NiB2S4O16 (space group #15) by r2SCAN+U → 300 K effective density of valence-band states N_V 1.2e+21 cm⁻³, VB1–VB2 splitting in the spin channel of the VBM 0.00 eV, absolute energy difference between the majority- and minority-spin VBMs 0.04 eV
CoAu2(CN)8·8H2O (space group #2) by r2SCAN+rVV10 → C44 12.9 GPa, C55 10.2 GPa, C66 6.2 GPa, C14 1.6 GPa, C15 3.4 GPa, C16 0.0 GPa
K4AtO6 (space group #167) by r²SCAN → magnetization 0.057 T, spin polarization ratio at the Fermi level -100 %
Pt9ZnGa2 (space group #123) by r²SCAN → ρλ along the worst axis 11.5 ×10⁻¹⁶ Ω m²
Ta2NbRu (space group #123) by r²SCAN → DOS(E_F) (with SOC) 0.41 per eV per atom, cohesive energy including spin-orbit coupling 7.18 eV atom⁻¹
Na3Y3ThTe8 (space group #166) by r2SCAN+rVV10 → principal EFG component V_zz at the Th site 2.51 ×10²¹ V/m², asymmetry parameter η of the Th EFG tensor 0.00, abs(C_Q) for Th 189 MHz, maximum thorium nuclear quadrupole resonance (NQR) frequency 56.6 MHz
BeFe2Br8 (space group P1) by r2SCAN+U+rVV10 → volume per atom 29.8 Å³/atom
RbMnPdCl6 (space group #8) by r2SCAN+U+rVV10 → b-axis electron effective mass 0.057 m_e, effective electron mass at 23° to the [10−1] direction 38 m_e